DFT results

Q: What does a calculation of effective masses (r²SCAN on HSE06's structure, without spin-orbit coupling) give for Ca4Bi2O in I4/mmm?
A: The electron mass in the lightest direction is 0.20 mₑ, the electron mass in the heaviest direction is 1.09 mₑ, the density-of-states mass of the electrons is 0.33 mₑ, the electrons' distance to the next band at their edge is 0.38 eV, the electrons' least distance to the next band, among the states near their edge is 0.35 eV and the distance from the electrons' edge to the other spin's is 0.00 eV.

Q: What does r²SCAN+D4 give for antimony trichloride difluoride in I-4, tetragonal?
A: The electron mass in the lightest direction is 0.56 mₑ, the electron mass in the heaviest direction is 1.05 mₑ, the density-of-states mass of the electrons is 0.80 mₑ, the electrons' distance to the next band at their edge is 1.06 eV, the electrons' least distance to the next band, among the states near their edge is 0.91 eV and the distance from the electrons' edge to the other spin's is 0.00 eV.

Task: estimate the a calculation of effective masses (r²SCAN on HSE06's structure, without spin-orbit coupling) result for barium indate in Ima2, orthorhombic.
Answer: electron mass in the lightest direction 0.27 mₑ, electron mass in the heaviest direction 0.31 mₑ, density-of-states mass of the electrons 0.28 mₑ, electrons' distance to the next band at their edge 2.56 eV, electrons' least distance to the next band, among the states near their edge 2.42 eV and distance from the electrons' edge to the other spin's 0.00 eV

Q: What does r²SCAN+rVV10 give for AgZnInSe3 in C2221, orthorhombic?
A: The electron mass in the lightest direction is 0.09 mₑ, the electron mass in the heaviest direction is 0.10 mₑ, the electrons' distance to the next band at their edge is 2.17 eV, the electrons' least distance to the next band, among the states near their edge is 2.06 eV, the distance from the electrons' edge to the other spin's is 0.00 eV and the hole mass in the lightest direction is 0.55 mₑ.

Task: estimate the r²SCAN result for Bi3W2SbO12 in P1, triclinic.
Answer: electron mass in the lightest direction 0.73 mₑ, electron mass in the heaviest direction 17.41 mₑ, electrons' distance to the next band at their edge 0.93 eV, electrons' least distance to the next band, among the states near their edge 0.83 eV, distance from the electrons' edge to the other spin's 0.00 eV and hole mass in the lightest direction 2.19 mₑ

Task: estimate the r²SCAN+rVV10 result for CuGa2AsTe2 in I-4m2.
Answer: electron mass in the lightest direction 0.07 mₑ, electron mass in the heaviest direction 0.07 mₑ, electrons' distance to the next band at their edge 0.70 eV, electrons' least distance to the next band, among the states near their edge 0.62 eV, distance from the electrons' edge to the other spin's 0.00 eV and hole mass in the lightest direction 0.32 mₑ

Task: estimate the a calculation of effective masses (r²SCAN on HSE06+D3's structure, without spin-orbit coupling) result for GeIBr in P3m1, trigonal.
Answer: electron mass in the lightest direction 0.29 mₑ, electron mass in the heaviest direction 1.44 mₑ, density-of-states mass of the electrons 0.46 mₑ, electrons' distance to the next band at their edge 0.70 eV, electrons' least distance to the next band, among the states near their edge 0.63 eV and distance from the electrons' edge to the other spin's 0.00 eV

Task: estimate the r²SCAN+rVV10 result for KScS2 in R-3m, rhombohedral.
Answer: electron mass in the lightest direction 0.63 mₑ, electron mass in the heaviest direction 1.03 mₑ, electrons' distance to the next band at their edge 1.75 eV, electrons' least distance to the next band, among the states near their edge 1.59 eV, distance from the electrons' edge to the other spin's 0.00 eV and hole mass in the lightest direction 0.51 mₑ